Computed values

DFT (PBEsol) run on cubic potassium manganese chloride in #221, biaxially strained by -2% in the (111) plane finished: calculated band gap Eg = 2.18 eV